{"compound": "paratellurite (tellurium dioxide)", "system": "F_O", "method": "HSE06", "F–Te nearest-neighbour bond length for charge +1 [Å]": 1.96, "F displacement from the ideal lattice site, charge state +1 [Å]": 0.22, "F–Te nearest-neighbour bond length for charge -1 [Å]": 2.11, "F displacement from the ideal lattice site, charge state -1 [Å]": 1.12}
{"compound": "t-tellurium", "system": "F_Te", "method": "HSE06", "F–Te nearest-neighbour bond length for charge +1 [Å]": 1.97, "F displacement from the ideal lattice site, charge state +1 [Å]": 1.13, "F–Te nearest-neighbour bond length for charge 0 [Å]": 1.97, "F displacement from the ideal lattice site, charge state 0 [Å]": 1.10, "F–Te nearest-neighbour bond length for charge -1 [Å]": 1.97, "F displacement from the ideal lattice site, charge state -1 [Å]": 1.17}